Calculated properties

At the r2SCAN meta-GGA level, Al1 C1 Ti3 (space group No. 63) shows an interband imaginary permittivity ε″ at 3 eV of 14 and an interband imaginary permittivity ε″ at 5 eV of 10.
According to r2SCAN meta-GGA, Mg2 Pd2 Zr1 (space group No. 65) has an interband imaginary permittivity ε″ at 0.5 eV of 49, an interband imaginary permittivity ε″ at 0.75 eV of 33, an interband imaginary permittivity ε″ at 1 eV of 34, an interband imaginary permittivity ε″ at 1.25 eV of 26, an interband imaginary permittivity ε″ at 1.5 eV of 17 and an interband imaginary permittivity ε″ at 2 eV of 11.
At the r2SCAN meta-GGA level, Sc4Ir2Cu3 (space group P-3m1) shows an interband imaginary permittivity ε″ at 3 eV of 12 and an interband imaginary permittivity ε″ at 5 eV of 12.
At the r2SCAN meta-GGA level, Ir3 Pt1 (space group No. 123) shows an interband imaginary permittivity ε″ at 0.5 eV of 193, an interband imaginary permittivity ε″ at 0.75 eV of 141, an interband imaginary permittivity ε″ at 1 eV of 71, an interband imaginary permittivity ε″ at 1.25 eV of 48, an interband imaginary permittivity ε″ at 1.5 eV of 37 and an interband imaginary permittivity ε″ at 2 eV of 30.